At the PBE+D3(BJ) level, the (11-20) facet of trigonal In2BPSb2 (P3m1, trigonal) (4.2 Å film) (remark: doubtful: it includes the strain energy of another functional's geometry) shows a surface formation energy of 0.46 J m⁻².
At the DFT (LDA) level, the (11-20) facet of rhombohedral CdMnSSe (R3m, rhombohedral) (7.6 Å film) (remark: not the ground state; doubtful: it includes the strain energy of another functional's geometry) shows a surface formation energy of 0.74 J m⁻².
According to DFT-PBE, the (11-20) surface of Ga2O3 (R-3) (5.1 Å film) has a surface formation energy of 0.96 J m⁻².
At the DFT (LDA) level, the (11-20) surface of Ge2SiC (R3m) (3.5 Å film) shows a surface formation energy of 0.87 J m⁻².
At the MACE-MPA-0 (machine-learned potential) level, the (001) facet of orthorhombic MnCoSi (Pnma, orthorhombic) (13.6 Å film) shows a surface formation energy of 2.22 J m⁻².
At the MACE-MPA-0 (machine-learned potential) level, the (100) facet of orthorhombic TiVO4 (Cmmm, orthorhombic) (9.7 Å film) shows a surface formation energy of 0.48 J m⁻².
At the PET-OMat-S (machine-learned potential) level, the (101) surface of NaGaTe2 (I4/mcm) (13.0 Å film) shows a surface formation energy of 0.28 J m⁻².
At the WC level, the (001) facet of orthorhombic BaSnGe2 (Cmcm, orthorhombic) (10.4 Å film) (remark: doubtful: it includes the strain energy of another functional's geometry) shows a surface formation energy of 0.43 J m⁻².